Computed values

Formula  Symmetry  Theory  Result
Ti6PtAu  Pm-3  DFT-PBEsol  formation energy per atom -0.55 eV atom⁻¹
PbGe₄C  P3m1  DFT-PBEsol  formation energy per atom 0.46 eV atom⁻¹
Sc₂CoPd  P4/mmm  rMS-RPBEl  calculated band gap Eg 0.00 eV
CsGaAsH  P3m1  LDA (VWN)  calculated Eg (direct) 0.625 eV